## Au3Bi (Pmmn), (001) face, 12.3 Å thick film
DFT (LDA) results
remark: doubtful
density of states within about 0.2 eV of the Fermi energy: 0.375 states/eV per atom

## 4H-carbon, (0001) face, 8.3 Å film with H-terminated surfaces
PW91 results
E_vac − E_CBM: 0.99 eV

## Ba2PbAs2 (Cmc21), (100) surface, 6.7 Å film
DFT (PBEsol) results
average nearest-neighbor distance ⟨dNN⟩: 2.931 Å
distance between the top and bottom atomic planes of the slab: 5.730 Å
shortest interatomic distance d_min: 2.711 Å

## Ba2TiSnO6 (Fm-3m), In substituting for Sn, 1 in 4
DFT (PBEsol) results
substitutional energy: 2.11 eV

## In2Ge2O7 (Fd-3m)
DFT (PBE) results
lattice constant a: 9.874 Å
D_calc: 6.720 g/cc
average nearest-neighbor distance ⟨dNN⟩: 1.974 Å
average distance from Ge to its 6 nearest neighbors: 1.913 Å

## Nb3S8Ta (P2/m), neutral v_S center (site 1 of 4), supercell of 24 atoms
PBE+D3(BJ) results
average outward displacement of the defect's nearest neighbors: 0.275 Å
maximum atomic displacement in the host lattice: 0.308 Å

## FeNiB2 (P21/m), (010) surface, 7.5 Å film
DFT (PBEsol) results
remark: doubtful
E_vac − E_CBM: 5.29 eV

## zinc-blende BP (F-43m), Hg substituting for B, 1 in 27
DFT (LDA) results
remark: doubtful
total spin magnetic moment of the cell: 0.398 μ_B
max. atomic spin moment ms: 0.049 μ_B

## GeMoSi (I4mm), (110) face, 11.5 Å thick film
DFT (r2SCAN) results
surface energy: 2.07 J/m2

## hcp La (P63/mmc), (0001) surface, 11.9 Å film
rev-vdW-DF2 results
remark: doubtful: it includes the strain energy of another functional's geometry
surface energy: 0.83 J/m2

## AlCNbTi (P-3m1), (11-20) face, 6.1 Å thick film
DFT (r2SCAN) results
workfunction: 3.36 eV

## LiO2Ti (I41/amd)
DFT (PBE) results
average volume per atom: 8.8 A^3/atom

## Mg4N8Si3Sn (C2), Ge_Si center (site 2 of 2), 1-in-6 replacement
DFT (PBE) results
substitutional energy: 2.15 eV

## indium monoselenide (InSe) (R3m), freestanding sheet, 3L
HSE03 results
E_vac − E_VBM: 5.78 eV

## AsIn2P (P-4m2)
GFN1-xTB (tight binding) results
incompressibility: 60 GPa

## S3Sb4Te3 (Cm)
hybrid DFT (HSE06) results
remark: doubtful: the step to a band edge, which was taken from another method's bands, may not hold here
calculated bandgap energy: 0.17 eV

## germanium telluride (GeTe), (11-20) surface slab, approx. thickness 10 Å, Pb instead of the outermost Ge
DFT (r2SCAN) results
E_vac − E_VBM: 4.01 eV

## Ag3Na5O4 (I4/mmm)
DFT (PBE) results
lattice constant a: 6.891 Å
unit-cell parameter c: 8.357 Å

## BaNa2S2 (P-3m1), (11-20) surface, 11.4 Å film
DFT (PBEsol) results
E_vac − E_CBM: 2.02 eV

## AgAuIn (F-43m)
PBE+D4 results
remark: doubtful: it includes the strain energy of another functional's geometry
heat of formation: -0.02 eV atom⁻¹

## N5Nb4Ta (Amm2)
DFT (PBEsol) results
lattice constant a: 2.860 Å
lattice parameter b: 2.932 Å
unit-cell parameter c: 25.39 Å

## Ga4Te3Se, sheet
SevenNet-0 (machine-learned potential) results
mixing energy relative to isostructural GaTe and GaSe sheets: 7.319 meV/atom

## NaS2Yb (R-3m), (11-20) face, 3.9 Å thick film
DFT (PBEsol) results
surface energy: 0.73 J/m2

## Ga2S2Se (Cc), (010) face, 6.6 Å thick film
PET-MAD-S 1.6 (machine-learned potential) results
surface energy: 0.40 J/m2